RbPbTlBr₆ (P312) by DFT-LDA (remark: doubtful: it includes the strain energy of another functional's geometry) -> heat of formation -1.15 eV atom⁻¹
potassium bismuth sulfide (R3m) by optB88-vdW -> heat of formation -1.05 eV atom⁻¹
LiMgPdSn (F-43m) by DFT-LDA -> heat of formation -0.64 eV atom⁻¹
RhCu₅ (Cmmm) by r2SCAN+SOC -> heat of formation 0.01 eV atom⁻¹
NiCuAs (P4/nmm) by SevenNet-l3i5 (machine-learned potential) (remark: doubtful: it relaxed to a cell whose proportions differ from the given one's by over 8%) -> heat of formation -0.16 eV atom⁻¹
LaIrGa₃ (I4mm) by DFT (PBEsol) -> heat of formation -0.67 eV atom⁻¹
VWCo₂Sb₂ (P4̄m2) by r2SCAN meta-GGA -> heat of formation 0.07 eV atom⁻¹
MnCuAl (P4/nmm) by r2SCAN meta-GGA -> heat of formation -0.09 eV atom⁻¹
Ni₆SnSb (P6̄m2) by RPA@r2SCAN -> heat of formation -0.16 eV atom⁻¹
CsKPb₂O₃ (C2) by PBEsol+D3 -> heat of formation -1.40 eV atom⁻¹
Ti₄AuAsC₂ (P6̄m2) by HSE06 hybrid DFT (remark: doubtful: it includes the strain energy of another functional's geometry) -> heat of formation -0.88 eV atom⁻¹
Cu₂GaBTeSe₃ (P1) by SCAN (remark: doubtful: it includes the strain energy of another functional's geometry) -> heat of formation -0.25 eV atom⁻¹
niobium carbide (Cmcm) by HSE06 hybrid DFT -> heat of formation -0.31 eV atom⁻¹; vs lab value: NbC (Fm-3m): formation enthalpy = -33.2 kcal/mol (298 K)
ZrTa2C (Cmmm) by vdW-DF-cx (remark: doubtful: it includes the strain energy of another functional's geometry) -> heat of formation -0.47 eV atom⁻¹
RbNaAl2Si2 (P4mm) by PET-OMat-S (machine-learned potential) -> heat of formation -0.07 eV atom⁻¹
NbWTi₂C₄ (R3m) by PET-OMAD-S (machine-learned potential) -> heat of formation -0.63 eV atom⁻¹